DFT results

Formula, Space group, Method, Result
In3Ga4Sn4, Amm2, r2SCAN, calculated band gap 0.00 eV
YSc2MgPt4, R-3m, r2SCAN, unscreened plasma energy of free electrons 5.19 eV; least unscreened plasma energy over polarisations 4.98 eV; lowest plasmon 11.98 eV; plasmonic quality −ε1/ε2 at 633 nm 0.70; sunlight absorbed by an opaque piece 33 %; daylight through a 10 nm film 38 %
Hf3Pd2ZnAl3, P-62m, r2SCAN, interband ε2 (3 eV) 13; interband ε2 (5 eV) 11
CoMnWO6, P-31c, r2SCAN+U, mean Bader charge (Co) 1.52 e; mean Bader charge (Mn) 2.00 e; mean Bader charge (W) 3.20 e; mean Bader charge (O) -1.12 e
La2Pt3CuSi4, P-4m2, r2SCAN, absorption of a small sphere in water (400 to 700 nm) 20 μm²/μm³; absorption of a small sphere in water (700 to 1350 nm) 7.9 μm²/μm³
CuH2P2O7, C2/c, HSE06, calculated band gap 4.54 eV
Tl3AgF6, C2/m, r2SCAN, mean Bader charge (Tl) 1.21 e; mean Bader charge (Ag) 0.84 e; mean Bader charge (F) -0.75 e
VBi, Pmma, r2SCAN+rVV10, "electrons per atom (filled shells, V 3d) 3.9; band centre from the Fermi level (filled shells, V 3d) -1.70 eV; electrons per atom (filled shells, Bi 6s) 1.9; band centre from the Fermi level (filled shells, Bi 6s) -10.97 eV; electrons per atom (filled shells, Bi 6p) 3.3; band centre from the Fermi level (filled shells, Bi 6p) -2.92 eV"
Cs2BeBr4, Pnma, r2SCAN+rVV10, mean Bader basin volume (Cs) 38.4 Å³; mean Bader basin volume (Be) 2.1 Å³; mean Bader basin volume (Br) 40.6 Å³
Ba2PtSn3, Fmmm, r2SCAN, states at the Fermi level 0.49 per eV per atom
HgPdRh2O6, Cmmm, r2SCAN, reflectance (450 nm) 37 %; reflectance (550 nm) 36 %; reflectance (633 nm) 30 %; reflectance (650 nm) 29 %
KSrScCl6, P-31c, r2SCAN+rVV10 shifted to the HSE06 gap, refractive index at long wavelengths 1.65; electronic permittivity 2.73; refractive index at 589 nm 1.68; birefringence at long wavelengths 0.018; birefringence at 589 nm 0.019; Abbe number 38
Ag2AlBO4, I-4, r2SCAN, shear modulus 46.4 GPa; Young's modulus 127 GPa; Poisson ratio 0.37; density 6.07 g/cm³; hydrostatic bulk modulus 158 GPa; universal anisotropy index 0.42
SC16 GaAs, -, r2SCAN, interband ε2 (3 eV) 21; interband ε2 (5 eV) 15
TiRhIrGe, I-4m2, r2SCAN, mean interband ε2 from 800 to 2500 nm 27
Zr4Fe, I4/m, r2SCAN, bulk modulus 96 GPa